cubic CaCd₃S₄ (3 1 0) surface in Pm3̄m, #221 by r2SCAN => surface formation energy 0.55 J/m²
monoclinic GaCrO₃ (1 0 0) surface in C2/m, #12 by r2SCAN => surface formation energy 0.98 J/m²